Simulation summary

crystal  system  method  Wiberg index of the bismuth–amine nitrogen bond  Bi-OH bond order (Wiberg)  minimum Bi–water Wiberg bond order  largest Bi–O(water) Wiberg bond index
aqueous [Bi(NH2OH)(OH)(H2O)6]²⁺  distorted dodecahedral, singlet, ligand bound by 1 amine N, protonated at O on N; ligand, in any protonation state: hydroxylamine  ωB97M-V/SMD//B3LYP-D4 with no outer waters  0.40  0.58  0.09  0.25